DFT results

compound; symmetry; system; method; result
Ni15Ti4O24; P-3m1, no. 164; temperature: 300, grain: 1; r2SCAN+U; "share of the heat-carrying phonons' scattering that is by four-phonon collisions at 300 K by the Boltzmann equation in r2SCAN+U 3.1 %; free path beyond which half of the heat is carried at 300 K by the Boltzmann equation in r2SCAN+U 136.9 nm"
spinel Ni2GeO4; -; temperature: 300, grain: 1; r2SCAN+U; "share of the heat-carrying phonons' scattering that is by four-phonon collisions at 300 K by the Boltzmann equation in r2SCAN+U 3.2 %; free path beyond which half of the heat is carried at 300 K by the Boltzmann equation in r2SCAN+U 182.5 nm"
Zn2W3O8; P63mc, no. 186; -; r2SCAN+U; "share of the heat-carrying phonons' scattering that is by four-phonon collisions at 300 K by the Boltzmann equation in r2SCAN+U 4.8 %; rise in the lattice thermal conductivity in r2SCAN+U at 300 K with one isotope of each element 1.2 %"
BaMnV2O8; C2/c, no. 15; temperature: 300; r2SCAN+U; "share of the heat-carrying phonons' scattering that is by four-phonon collisions at 300 K by the Boltzmann equation in r2SCAN+U 10.9 %; free path beyond which half of the heat is carried at 300 K by the Boltzmann equation in r2SCAN+U 18.3 nm"
Bi2FeGaO6; R3; temperature: 300; r2SCAN+U; "share of the heat-carrying phonons' scattering that is by four-phonon collisions at 300 K by the Boltzmann equation in r2SCAN+U 13.4 %; free path beyond which half of the heat is carried at 300 K by the Boltzmann equation in r2SCAN+U 41.5 nm"
ilmenite-type NiMnO3; -; temperature: 300; r2SCAN+U; "share of the heat-carrying phonons' scattering that is by four-phonon collisions at 300 K by the Boltzmann equation in r2SCAN+U 3.2 %; free path beyond which half of the heat is carried at 300 K by the Boltzmann equation in r2SCAN+U 97.6 nm"
O'3-NaNiO2; C2/m; temperature: 300, grain: 1; r2SCAN+U; "share of the heat-carrying phonons' scattering that is by four-phonon collisions at 300 K by the Boltzmann equation in r2SCAN+U 8.0 %; free path beyond which half of the heat is carried at 300 K by the Boltzmann equation in r2SCAN+U 18.7 nm"
TiGeO3; R-3, no. 148; -; r2SCAN+U+rVV10; "share of the heat-carrying phonons' scattering that is by four-phonon collisions at 300 K by the Boltzmann equation in r2SCAN+U 7.5 %; free path beyond which half of the heat is carried at 300 K by the Boltzmann equation in r2SCAN+U 158.5 nm; mean lattice thermal conductivity with one isotope of each element at 300 K by the Boltzmann equation in r2SCAN+U 12.08 W/(m K); rise in the lattice thermal conductivity in r2SCAN+U with dispersion forces at 300 K with one isotope of each element 1.13 %"